First-principles data

clean Ni(111) single-crystal surface, ordered monolayer of the carboxylic acid C13H23F3O2 (R-COOH → RCOO* + ½ H2, R = 12,12,12-trifluorododecyl), grafting density 4.81 molecules/nm², 1 per simulation cell / BEEF-vdW on rev-vdW-DF2 geometries (remark: this kind of calculation missed its lab check; such changes were mostly too negative) / work function shift ΔΦ on coating: 0.24 eV
tantalum monophosphide (TaP) [No. 109], substrate-free layer, 0.57 nm thick, parallel to the (001) plane, 4-atomic-layer asymmetric slab, ordered Cl adsorption on the Ta-terminated top side at 9 × 10¹⁴ atoms/cm², 300 K, conduction along the high-conductance in-plane <100> axis / RPBE on rescaled r2SCAN geometries (remark: not checked against measurements) / G_ball/W (ΔEF = -0.2 eV): 5.40 G₀/nm / G_ball/W (ΔEF = -0.1 eV): 5.31 G₀/nm / G_ball/W (ΔEF = +0.1 eV): 5.82 G₀/nm / G_ball/W (ΔEF = +0.2 eV): 4.82 G₀/nm